orthorhombic Sr$_2$IrP (space group No. 38) | r2SCAN+rVV10 | unscreened plasma energy of free electrons 2.04 eV | least unscreened plasma energy over polarisations 1.03 eV | lowest plasmon 6.64 eV | sunlight absorbed by an opaque piece 59 % | daylight through a 10 nm film 34 % | width of hyperbolic range 0.00 eV
monoclinic TlPt(SO$_4$)$_2$ (space group No. 12) | r2SCAN meta-GGA | Neel temperature 9.2 K | mean field temperature 27 K | Curie Weiss temperature -37 K | magnon bandwidth 16 meV | fastest magnon speed 11 km/s
trigonal TlCaPuBr$_6$ (space group No. 163) | r2SCAN+U | volume 38.2 Å³ per atom
monoclinic Y$_6$PtTe$_3$S$_2$ (space group No. 12) | r2SCAN+rVV10 | mean interband ε2 from 800 to 2500 nm 21
tetragonal VMn$_5$Al$_4$ (space group No. 123) | r2SCAN meta-GGA | colour CIELAB (L*) 75 | colour CIELAB (a*) 0.00 | colour CIELAB (b*) 0.00 | colour CIELAB (C*) 0.00
Na2ThAs2 (space group P-3m1) | r2SCAN+rVV10 | energy of formation -1.03 eV per atom
orthorhombic Y$_6$AgZn$_5$ (space group No. 65) | r2SCAN meta-GGA | absorption of a small sphere in water (400 to 700 nm) 18 μm²/μm³ | absorption of a small sphere in water (700 to 1350 nm) 7.5 μm²/μm³
monoclinic ordered Rb$_{0.5}$Na$_{0.5}$FeCl$_3$ (space group No. 15) | r2SCAN+U+rVV10 | mean Bader charge (Rb) 0.87 e | mean Bader charge (Na) 0.88 e | mean Bader charge (Fe) 1.33 e | mean Bader charge (Cl) -0.74 e